Calculated properties

When the third intermediate of the wet etch of SiGe by aqueous OH⁻, for cleavage of the Si-Ge bond of the cluster SiF3-Ge(GeH3)3 (3 further explicit waters, etchant at 1 mol/L, associative path; at this point: with the bond broken and a new group on the center) is calculated with ωB97M-V/SMD//B3LYP-D4, the IAO partial charge of the central Si is 2.03 e and the leaving Ge atom charge (IAO) is -0.45 e. We ran ωB97M-V/SMD//B3LYP-D4 on the third transition state in the aqueous cleavage of the Si-Si bond of SiH2F-SiH3 (a cluster model of silicon) by F⁻ with NH4⁺ (3 further explicit waters, etchant at 1 mol/L, its parts already together, associative path; at this point: 2 H transfers) and found that its IAO partial charge of the central Si is 1.45 e and its leaving Si atom charge (IAO) is -0.02 e. When the second intermediate in the aqueous cleavage of the Si-Si bond of SiF3-Si(OH)3 (a cluster model of silicon) by HF (3 further explicit waters, etchant at 1 mol/L, associative path; at this point: with the bond broken and a new group on the center) is calculated with ωB97M-V/SMD//B3LYP-D4, the IAO partial charge of the central Si is 2.06 e, the leaving Si atom charge (IAO) is 0.89 e and the new-bond Si–O Wiberg index is 0.69. We ran ωB97M-V/SMD//B3LYP-D4 on intermediate 2 for water attack cleaving the Si–Ge bond of Si(OH)2F–GeH3, a cluster model of SiGe, in aqueous solution (3 further explicit waters, in pure water, associative path; at this point: with the bond broken and a new group on the center) and found that its IAO partial charge of the central Si is 2.01 e and its leaving Ge atom charge (IAO) is -0.28 e.